Calculated properties

Calculations on tetragonal CaLa2Pd2 (P4/mbm, tetragonal) with HSE06 (remark: doubtful: it includes the strain energy of another functional's geometry) yield an enthalpy of formation of -0.76 eV atom⁻¹.